{"formula": "CdNaRbTe₂", "sg": "P2/m", "xc": "PBEsol", "energy relative to the I-4m2 order [meV/atom]": -12.54}
{"formula": "ReV₈", "sg": "I4/mmm", "xc": "HSE12s", "volume [Å³ per atom]": 13.1}
{"formula": "RbSbSeTe", "sg": "R3m", "case": "on the lattice of KSbSeTe", "xc": "PBEsol", "remark": "doubtful", "hole mass (harmonic mean over directions) [m_e]": 0.563}
{"formula": "Co2Al2Cu", "sg": "R3m", "xc": "MACE-MPA-0 (machine-learned potential)", "volume [Å³ per atom]": 12.2}
{"formula": "β-brass (ZnCu)", "case": "+1.5% biaxial strain in the (111) plane, other dimensions held", "xc": "PBEsol", "density of states within about 0.2 eV of the Fermi level [states/eV per atom]": 0.248, "mean Fermi velocity [10⁵ m/s]": 12.88, "energy relative to the unstrained cell [meV/atom]": 4.876, "mean in-plane stress, positive in tension [GPa]": 4.443}
{"formula": "LiH₃NCl", "sg": "P2₁", "xc": "MACE-MPA-0+D3(BJ) (machine-learned potential)", "remark": "without LO-TO splitting", "highest zone-center phonon frequency [cm⁻¹]": 3490}
{"formula": "VO₂ (vanadium dioxide)", "sg": "Pbcn", "experiment": "VO2 (monoclinic M1, P21/c): band gap = 0.7 eV (approximate, insulating phase below 68 C)", "xc": "PBEsol", "calculated band gap [eV]": 0.00}
{"formula": "CeNiAlSn3", "sg": "Cmcm", "xc": "MACE-MPA-0 (machine-learned potential)", "bulk modulus [GPa]": 67}